Simulation summary

Q: What does DFT-PBEsol give for Rh substituting for Ni in Ni2B [I4/mcm] (1 in 16)?
A: The density of states within about 0.4 eV of the Fermi energy is 0.669 states/eV per atom.

Q: What does HSE03 give for a neutral vacant Ru site (next to 2 Nb, 2 Ta and 4 Ti) in Ti3Ta2NbRu6 [I4/mmm] (24-atom cell)?
A: The density of states within about 0.4 eV of the Fermi energy is 0.475 states/eV per atom.